orthorhombic Au10 Sn1 Sr1 in No. 47 was studied in r²SCAN, where its ⟨q_Bader⟩(Sr) equals 1.52 e, its ⟨q_Bader⟩(Au) equals -0.22 e and its ⟨q_Bader⟩(Sn) equals 0.69 e. Within r²SCAN, BaAuInAl2 in I4mm is found to have a ⟨q_Bader⟩(Ba) of 1.24 e, a ⟨q_Bader⟩(Au) of -2.36 e, a ⟨q_Bader⟩(In) of -0.88 e and a ⟨q_Bader⟩(Al) of 1.00 e. monoclinic Li2 Mo1 O6 Te1 in No. 14 was studied in r²SCAN, where its ⟨q_Bader⟩(Li) equals 0.91 e, its ⟨q_Bader⟩(Mo) equals 2.79 e, its ⟨q_Bader⟩(Te) equals 2.39 e and its ⟨q_Bader⟩(O) equals -1.17 e. Within r²SCAN, orthorhombic Nb1 Ni2 Rh1 in No. 59 is found to have a ⟨q_Bader⟩(Nb) of 1.36 e, a ⟨q_Bader⟩(Ni) of -0.31 e and a ⟨q_Bader⟩(Rh) of -0.75 e. Within r²SCAN, hexagonal In2 Pt4 Sc1 Y1 in No. 187 is found to have a ⟨q_Bader⟩(Y) of 1.83 e, a ⟨q_Bader⟩(Sc) of 1.72 e, a ⟨q_Bader⟩(Pt) of -1.22 e and a ⟨q_Bader⟩(In) of 0.67 e. orthorhombic Al4 Au1 La1 in No. 63 was studied in r²SCAN, where its ⟨q_Bader⟩(La) equals 1.22 e, its ⟨q_Bader⟩(Au) equals -3.53 e and its ⟨q_Bader⟩(Al) equals 0.58 e. orthorhombic Nb1 O4 Tl3 in No. 44 was studied in r²SCAN, where its ⟨q_Bader⟩(Tl) equals 0.73 e, its ⟨q_Bader⟩(Nb) equals 2.64 e and its ⟨q_Bader⟩(O) equals -1.21 e. tetragonal Au3 Sn1 Sr1 in No. 107 was studied in r²SCAN, where its ⟨q_Bader⟩(Sr) equals 1.51 e, its ⟨q_Bader⟩(Au) equals -0.66 e and its ⟨q_Bader⟩(Sn) equals 0.48 e. Within r²SCAN, tetragonal Al1 Ni14 V1 in No. 123 is found to have a ⟨q_Bader⟩(V) of 1.15 e, a ⟨q_Bader⟩(Ni) of -0.23 e and a ⟨q_Bader⟩(Al) of 2.11 e. Within r2SCAN+rVV10, Sc6BiSb2Te3 in C2/m is found to have a ⟨q_Bader⟩(Sc) of 1.55 e, a ⟨q_Bader⟩(Bi) of -1.58 e, a ⟨q_Bader⟩(Sb) of -1.74 e and a ⟨q_Bader⟩(Te) of -1.42 e. monoclinic Mo1 W1 in No. 12 was studied in r²SCAN, where its ⟨q_Bader⟩(W) equals -0.08 e and its ⟨q_Bader⟩(Mo) equals 0.08 e. Within r²SCAN, tetragonal Au4 Ga1 In2 Sr2 in No. 139 is found to have a ⟨q_Bader⟩(Sr) of 1.45 e, a ⟨q_Bader⟩(Au) of -0.94 e, a ⟨q_Bader⟩(In) of 0.24 e and a ⟨q_Bader⟩(Ga) of 0.40 e.